{"compound": "trigonal Zn4S2SeTe", "space_group": "P3m1", "system": "ε_[0001] = +1%, uniaxial", "method": "r2SCAN", "hole mass (harmonic mean over directions) [m_e]": 0.324, "energy relative to the unstrained cell [meV/atom]": 0.774, "uniaxial stress, positive in tension [GPa]": 1.140}
{"compound": "tetragonal calcium scandium oxide (Ca2Sc2O5)", "space_group": "P4/mmm", "method": "PBEsol", "remark": "doubtful", "hole mass (harmonic mean over directions) [m_e]": 1.119}
{"compound": "monoclinic Al2Se3S2", "space_group": "Cm", "method": "r2SCAN", "hole mass (harmonic mean over directions) [m_e]": 2.429, "shear modulus (Hill average) [GPa]": 24.16, "Young's modulus (Hill average) [GPa]": 53.93, "Poisson's ratio (Hill average)": 0.116, "longitudinal speed of sound in a polycrystal [km/s]": 3.965}
{"compound": "orthorhombic lanthanum platinum oxide (La4PtO8)", "space_group": "Cmmm", "method": "PBEsol", "remark": "doubtful", "hole mass (harmonic mean over directions) [m_e]": 6.864}
{"compound": "tetragonal Ba3AsClBr2", "space_group": "P4/mmm", "method": "PBEsol", "hole mass (harmonic mean over directions) [m_e]": 0.308, "shear modulus (Hill average) [GPa]": 16.11, "Young's modulus (Hill average) [GPa]": 40.83, "elastic constant C11 [GPa]": 72.62, "elastic constant C12 [GPa]": 8.56}
{"compound": "monoclinic Ag2SiSe3", "space_group": "P2_1/c", "method": "PBEsol", "hole mass (harmonic mean over directions) [m_e]": 0.913}
{"compound": "Ba3SrO4", "space_group": "Cmmm", "method": "PBEsol", "hole mass (harmonic mean over directions) [m_e]": 0.925}
{"compound": "monoclinic cuprous sulfate (Cu2SO4)", "space_group": "P2/c", "method": "LDA+U", "hole mass (harmonic mean over directions) [m_e]": 1.611}
{"compound": "tetragonal potassium aluminum selenide (KAlSe2)", "space_group": "I4/mcm", "system": "(001) biaxial strain, ε = +1.2%", "method": "PBEsol", "remark": "doubtful", "hole mass (harmonic mean over directions) [m_e]": 0.782}
{"compound": "tetragonal Ba2Sr2Se3Te", "space_group": "I4/mmm", "system": "at 6 GPa", "method": "HSE06", "remark": "doubtful", "hole mass (harmonic mean over directions) [m_e]": 0.379}
{"compound": "orthorhombic HIrS2", "space_group": "Pmn2_1", "method": "r²SCAN+D3(BJ)", "hole mass (harmonic mean over directions) [m_e]": 0.305, "median energy of the optical transitions [eV]": 3.531}
{"compound": "triclinic Al5GaN5As", "space_group": "P1", "system": "(001) biaxial strain, ε = +1.2%", "method": "PBEsol", "hole mass (harmonic mean over directions) [m_e]": 0.717, "energy relative to the unstrained cell [meV/atom]": 2.956, "mean in-plane stress, positive in tension [GPa]": 3.200}
{"compound": "monoclinic Pb2Hg2SeTe3", "space_group": "Cm", "method": "r2SCAN", "remark": "doubtful: the gap is so narrow that the bands may be inverted", "hole mass (harmonic mean over directions) [m_e]": 0.560}
{"compound": "monoclinic Bi2AlS4Cl", "space_group": "C2/m", "system": "at 1.5 GPa", "method": "PBEsol", "remark": "doubtful: it relaxed to a cell whose proportions differ from the given one's by over 8%", "hole mass (harmonic mean over directions) [m_e]": 0.675}
{"compound": "monoclinic calcium thiosilicate (Ca2SiS4)", "space_group": "P2_1/m", "method": "optB88-vdW", "hole mass (harmonic mean over directions) [m_e]": 0.709}
{"compound": "tetragonal CBrN", "space_group": "P4/nmm", "method": "HSE06+D3", "remark": "doubtful", "hole mass (harmonic mean over directions) [m_e]": 2.769}
{"compound": "monoclinic Ge2H12B2N2", "space_group": "P2_1/c", "method": "rVV10", "remark": "doubtful", "hole mass (harmonic mean over directions) [m_e]": 1.571}
{"compound": "InSbSe3", "space_group": "Cc", "method": "LDA", "hole mass (harmonic mean over directions) [m_e]": 0.505}
{"compound": "In2TiBr2I4", "space_group": "C2/m", "method": "PBEsol", "hole mass (harmonic mean over directions) [m_e]": 0.483}
{"compound": "C18H10Cl2", "space_group": "P-1", "system": "at 6 GPa", "method": "rev-vdW-DF2", "hole mass (harmonic mean over directions) [m_e]": 1.718}
{"compound": "orthorhombic stannous oxide (SnO)", "space_group": "Cmce", "method": "mBEEF", "hole mass (harmonic mean over directions) [m_e]": 0.789}
{"compound": "rhombohedral InGa4PAs4", "space_group": "R3m", "system": "at 4 GPa", "method": "PBEsol", "hole mass (harmonic mean over directions) [m_e]": 0.122}
{"compound": "tetragonal Ca2ZrO2Se2", "space_group": "I4/mmm", "method": "PBEsol", "hole mass (harmonic mean over directions) [m_e]": 0.369, "shear modulus (Hill average) [GPa]": 54.96, "Young's modulus (Hill average) [GPa]": 135.5, "elastic constant C11 [GPa]": 230.8, "elastic constant C12 [GPa]": 71.72}
{"compound": "monoclinic C4H6N6O3", "space_group": "C2/c", "system": "(001) biaxial strain, ε = -1.2%", "method": "rVV10", "remark": "doubtful", "hole mass (harmonic mean over directions) [m_e]": 3.780}
{"compound": "tetragonal strontium nickel tungstate (Sr2NiWO6)", "space_group": "I4/m", "method": "vdW-DF-cx", "remark": "doubtful", "hole mass (harmonic mean over directions) [m_e]": 0.752}
{"compound": "monoclinic calcium scandium silver sulfide (Ca2ScAgS4)", "space_group": "P2/m", "method": "PBEsol", "hole mass (harmonic mean over directions) [m_e]": 0.526}
{"compound": "rhombohedral Y2SeH4", "space_group": "R-3m", "method": "r2SCAN", "hole mass (harmonic mean over directions) [m_e]": 0.150}
{"compound": "orthorhombic magnesium molybdenum nitride (Mg3MoN4)", "space_group": "Pmn2_1", "method": "MS-B86bl", "remark": "doubtful", "hole mass (harmonic mean over directions) [m_e]": 1.714}
{"compound": "orthorhombic aluminum gallium nitride (AlGa2N3)", "space_group": "Cmc2_1", "system": "ε_[001] = -3%, uniaxial", "method": "PBEsol", "hole mass (harmonic mean over directions) [m_e]": 0.537, "energy relative to the unstrained cell [meV/atom]": 10.83, "uniaxial stress, positive in tension [GPa]": -10.13}
{"compound": "tetragonal strontium scandium oxide (Sr2Sc2O5)", "space_group": "P4/mmm", "system": "ε_[100] = -3%, uniaxial", "method": "vdW-DF2", "remark": "doubtful", "hole mass (harmonic mean over directions) [m_e]": 1.257}
{"compound": "orthorhombic C3H5Br5NNb", "space_group": "Pna2_1", "method": "rVV10", "remark": "doubtful", "hole mass (harmonic mean over directions) [m_e]": 4.174}
{"compound": "tetragonal Na2Zn2AsP", "space_group": "P-4m2", "method": "TPSS", "remark": "doubtful: the gap is so narrow that the bands may be inverted", "hole mass (harmonic mean over directions) [m_e]": 0.073}